DFT results

r2SCAN+rVV10 predicts that the band of the Si-O stretch of OH bonded to Si (one mode per cell) at the reacting site after the step La-O-H* + Hf(NMe2)4 → La-O-Hf(NMe2)3* + HNMe2 (earlier: LaCp3 binds at O-H and loses Cp as CpH, then H2O replaces the grafted group's Cp with OH, releasing CpH (twice)) on hydroxylated α-cristobalite SiO2(101) (single silanols, 4.9 OH/nm²) (supercell cross-section 1.6 nm²) (remark: such values missed their lab check in r2SCAN+rVV10; other bonds also changed, which the equation doesn't show; the product may have lower forms) has a wave number (harmonic) of 897 cm-1 and a harmonic wavenumber with deuterium substituted for hydrogen of 897 cm-1.

r2SCAN predicts that P on Se's site in 2H-WSe2 (space group P63/mmc) (2H polytype, at the measured lattice, charge -1, C3v symmetry, local vibrational mode: the highest of 2) has a wave number within the harmonic approximation of 386 cm-1.

rev-vdW-DF2 predicts that the band of the Mo-C stretch of CH3 bonded to Mo and Si (mixed with the skeletal bend at Si bonded to three C and three Mo; one mode per cell) at the reacting site after the step SiHMe3 → SiMe3* + H* on bare Mo(110) (1.1 nm² cell) (remark: such values missed their lab check in r2SCAN+rVV10; the product may have lower forms) has a wave number (harmonic) of 325 cm-1.

PBEsol predicts that the band of the symmetric N-H stretch of weakly hydrogen-bonded NH2 bonded to Si (one mode per cell) at the reacting site after the step N-H* + HfCl4 → N-HfCl3* + HCl on β-Si3N4(10-10) surface terminated with 4.5 NH2 and 4.5 NH per nm² (supercell cross-section 1.3 nm²) (remark: such values missed their lab check in r2SCAN+rVV10; the product may have lower forms) has a wave number (harmonic) of 3312 cm-1.

r2SCAN gives W on In's site next to interstitial O in bixbyite In2O3 (space group Ia-3) (charge +3, C1 symmetry, local vibrational mode: the only one found about its light atoms, mainly a stretch of O-O) (remark: its lab check passed, but had no case like this) a wave number within the harmonic approximation of 920 cm-1, a ¹⁸O-labelled mode wavenumber in the harmonic approximation (label replacing the ¹⁶O of the defect) of 896 cm-1 and a harmonic LVM frequency (¹⁸O instead of ¹⁶O on one atom 1.46 Å away from the defect oxygen) of 895 cm-1.

PBEsol predicts that the band of the torsion of OH bonded to Ga (one mode per cell) at the reacting site after the step O-H* + O-AlMe2* → (O)2AlMe* + CH4 (earlier: AlMe3 monomer binds at O-H and loses Me as CH4) on a-InGaZnO4 (6.9 OH/nm²) (supercell cross-section 1.2 nm²) (remark: such values missed their lab check in r2SCAN+rVV10; one small patch, and a learned potential made the glass; another conformer than in r2SCAN+rVV10; the product may have lower forms) has a wave number (harmonic) of 628 cm-1.

PBEsol predicts that the band of the antisymmetric C-H stretch of CH3 bonded to C (4 modes per cell) at the reacting site after the step ZnEt* → Zn* + Et* (earlier: ZnEt2 dissociates at its bond to Et) on clean (0001) surface of ruthenium (supercell cross-section 1.0 nm²) (remark: such values missed their lab check in r2SCAN+rVV10; the product may have lower forms) has an intensity-weighted mean harmonic frequency of 3001 cm-1.

r2SCAN predicts that O on P's site next to interstitial H in zinc-blende GaP (space group F-43m) (charge 0, C3v symmetry, local vibrational mode: the 3rd highest of 4, shared by the defect's O and H, 2-fold degenerate) (remark: the cell may be too small) has a wave number within the harmonic approximation of 434 cm-1, a harmonic mode frequency ω (64-site supercell, Brillouin zone sampled at one point) of 442 cm-1 and a ¹⁸O-labelled mode wavenumber in the harmonic approximation (label replacing the ¹⁶O of the defect) of 419 cm-1.

RPBE at r2SCAN's lattice predicts that a silicon–lithium defect pair (SiGa–LiGa) in monoclinic Ga2O3 (charge -1, at a 4-fold site of Ga and a 6-fold site of Ga, C1 symmetry, local vibrational mode: the highest of 4, mainly a stretch of O-Si) (remark: its lab check passed, but had no case like this) has a wave number within the harmonic approximation of 950 cm-1.

r2SCAN gives interstitial H next to interstitial H in HfO2 (space group Pca21) (charge -2, C1 symmetry, local vibrational mode: the 3rd highest of 6) a wave number within the harmonic approximation of 1400 cm-1, a harmonic mode frequency ω (96-site supercell, Brillouin zone sampled at one point) of 1398 cm-1 and an ω_harm (H → D at both defect H sites) of 1008 cm-1.

r2SCAN+rVV10 gives the band of the bend of OH bonded to two Al (mixed with the Si-O stretch of O bonded to two Al and Si; the 2nd highest in wavenumber of 3 such; one mode per cell) at the reacting site before the step O-SiMe3* + AlMe3 → O-AlMe2* + SiMe4 (earlier: SiMe3(NMe2) binds at O-H and loses NMe2 as HNMe2) on hydroxylated α-Al2O3(0001) (15.3 bridging OH/nm²) (supercell cross-section 1.4 nm²) (remark: such values missed their lab check in r2SCAN+rVV10) a wave number (harmonic) of 903 cm-1.

HSE06 at r2SCAN's lattice gives Ca on Ga's site next to Si on Ga's site in wurtzite GaN (space group P63mc) (charge 0, C1 symmetry, local vibrational mode: the 2nd highest of 9, mainly a stretch of N-Si) a wave number within the harmonic approximation of 798 cm-1.